DFT results

We ran r2SCAN+rVV10 on the reaction SiH3* + H* → SiH2* + H2(g) (elimination from an adsorbed fragment; the group's H leaves with the other site's H) at two bonded surface atoms (Si-SiH3 and Si-H) on otherwise H-terminated Si(110) (1.25 nm² slab cell) (remark: not checked against measurements) and found that its reaction barrier is 2.65 eV. We ran r2SCAN meta-GGA on S substituting for Mo at the (211) twin boundary in C11b MoSi2 (substitutional at a Mo site 0.8 Å from the GB plane, one solute per 0.85 nm²) (remark: not checked against measurements; the solute relaxes over 1 Å off that site) and found that its ΔE_seg from a substitutional site in bulk MoSi2 (negative = attractive) is -2.40 eV. When a Cl atom (in Cl3Zr; bonded to Zr; one of 3 alike) of reacted ZrCl4 (split into Cl3Zr (on O) and Cl (on Si)) on dried amorphous SiO2 substrate with exposed, strained silicon sites and 1.4 × 10¹⁴ free OH groups per cm² (adsorbate coverage of 0.69 per nm²) is calculated with r2SCAN+rVV10 (remark: one small patch, and a learned potential made the glass; the surface is metastable, as it has a lower form; other products may be lower), the bond length d(Cl-Zr) is 2.35 Å and the vertical distance above the highest heavy atom of the adsorbate-free surface is 1.7 Å. We ran harmonic transition-state theory on rev-vdW-DF2 on *CF2O → *CF2 + *O over W(110) (remark: this method missed its lab check on barriers) and found that its log10 of the forward rate constant in s⁻¹ at 200 °C is 12.7, its log10 of the forward rate constant in s⁻¹ at 300 °C is 12.7, its log10 of the forward rate constant in s⁻¹ at 400 °C is 12.8, its common logarithm of the rate constant of the back reaction in s⁻¹ per site, at 300 °C and unit coverages is 1.4 and its log10 of the reaction probability per incident gas molecule at 300 °C is 0.0. We ran RPBE//r2SCAN+rVV10 on the reaction RuO4 → RuO3* + O* (dissociative adsorption) on clean (110) surface of Mo (1.12 nm² slab cell) (remark: not checked against measurements; other bonds change too) and found that its reaction energy ΔE, separated reactants → product is -7.49 eV. We ran PBEsol + Boltzmann transport with a constant mean free path on CaNiN (P42/mmc, tetragonal) (r²SCAN geometry) (remark: not checked against measurements) and found that its orbital MR (B ⊥ I, Bλ = 100 T nm, three-axis average) is 1.0 %, its orbital MR (B ⊥ I, Bλ = 1000 T nm, three-axis average) is 26 %, its longitudinal orbital MR ratio [ρ(B) − ρ(0)]/ρ(0) at Bℓ = 100 T nm, three-axis mean is 0.40 % and its longitudinal orbital MR ratio [ρ(B) − ρ(0)]/ρ(0) at Bℓ = 1000 T nm, three-axis mean is 4.9 %. We ran r2SCAN+rVV10 on a single tungsten adatom on a bare GaN(10-10) surface (no reaction with the surface) (remark: this method missed its lab check) and found that its adsorption energy relative to the isolated gas-phase atom (positive = exothermic) is 4.20 eV. We ran r2SCAN meta-GGA on an O atom (bonded to 1 In, 2 Ga and 1 Zn; 3.49 Å from the defect) at interstitial H (charge -1; as a hydroxyl; nearest metals In at 2.5 Å, In at 2.7 Å, Ga at 2.8 Å, In at 2.8 Å and In at 2.9 Å) in amorphous indium gallium zinc oxide with an atomic ratio of In:Ga:Zn = 2:2:1 (remark: such values missed their lab check; a learned potential made the glass; metals trap two of the electrons, and in HSE06 such forms are almost never as stable as charge +1) and found that its ¹⁷O quadrupole coupling C_Q (eQV_zz/h) is 2.09 MHz and its EFG asymmetry parameter η is 0.79. We ran PBE0-D3(BJ)//ωB97X-D3(BJ) on gaseous LaH3 (name: lanthanum trihydride) (remark: not checked against measurements) and found that its vertical ionization energy is 8.78 eV, its adiabatic ionization energy (rearranged cation) is 6.50 eV, its vertical EA is 0.80 eV, its electron affinity (adiabatic) is 0.86 eV and its first VDE of the corresponding monoanion is 0.95 eV. When the reaction Si-O + HCl → Si-Cl + H-O of one molecule with one Si-O bond in OSG (SiCOH) with a Si-CH2-Si to Si-O-Si ratio of 1:3 (Si32C16O48H32 cell) (at one 1.63 Å bond picked for a low product, with the attacked Si bonded to 3 O and 1 C, and the leaving O to 2 Si at an angle of 148° to the bond, with the molecule beside it, before it reacts) is calculated with r2SCAN+rVV10 (remark: the glass is a bond-switching model), the Si(attacked)–O(leaving) distance is 1.63 Å, the interatomic distance from the attacked Si center to the Cl of the reacting molecule is 3.83 Å, the interatomic distance between the reacting molecule's Cl and the migrating H is 1.29 Å and the leaving O–transferred H separation is 4.33 Å. We ran r2SCAN meta-GGA on an Sn atom dissolved interstitially in amorphous W2N (starting positions at the largest voids, after relaxation, mean over sites) (remark: a learned potential made the glass) and found that its QTAIM charge of Sn at the saddle point of the hop with the smallest migration barrier is 0.54 e, its atomic volume of Sn from Bader analysis, saddle point of the easiest hop is 18.8 Å^3, its magnetic moment on Sn at the transition state for the lowest-energy-barrier hop is 0.0 μB and its nearest-neighbor distance of Sn at the saddle point of the lowest-barrier hop is 2.32 Å. When oxygen atoms inserted at random interstitial positions in IrSi (Pnma, orthorhombic) (c = 6.0/100 per lattice site, no phonons, direction-averaged) is calculated with LDA + Kubo-Greenwood on PBEsol geometries (remark: not checked against measurements; the true value may be far higher, owing to localization; part may come from the host's own distortion), the residual electrical resistivity is 282 μΩ cm and the specific residual resistivity of the defects ρ0/c is 47 μΩ cm per % of sites. We ran harmonic transition-state theory on r2SCAN+rVV10//rev-vdW-DF2 on the reaction Ru(hfac)* → Ru(CF3C(O)CC(CF3)O)* + H* on Ru(0001) (hfac: hexafluoroacetylacetonate) (remark: the same calculation in rev-vdW-DF2 missed its lab check on barriers) and found that its log10 of the forward rate constant in s⁻¹ at 200 °C is 10.0, its log10 of the forward rate constant in s⁻¹ at 300 °C is 10.5, its log10 of the forward rate constant in s⁻¹ at 400 °C is 11.0 and its common logarithm of the rate constant of the back reaction in s⁻¹ per site, at 300 °C and unit coverages is 7.5. We ran r2SCAN meta-GGA on LiTaO3 (R3c, rhombohedral) (LiNbO3-type, (11-20)[1-100] shear, other stress components relaxed) (remark: past the first instability in r2SCAN) and found that its lowest q = 0 optic-mode frequency at shear strain γ = 17.5% (negative for an unstable mode) is 2.53 THz. When a Co_{i} center in monoclinic HfO2 (net charge +1, total spin 1, approximate point group Ci) is calculated with HSE06 hybrid DFT, the spin population summed over all Co atoms is 1.92 electrons, the spin population summed over all Hf atoms is -0.06 electrons and the spin population summed over all O atoms is 0.14 electrons. When an O vacancy near the SiO2/4H-SiC(11-20) interface (1.7 Å deep in the a-SiO2 layer measured from interface 2, bonded to 2 Si) is calculated with HSE06 hybrid DFT (remark: one site in one model; the defect moves or rebonds away from this site; this method missed its lab check), the effective correlation energy U for defect charge q = +1 is -0.10 eV and the effective correlation energy U for defect charge q = 0 is 2.41 eV.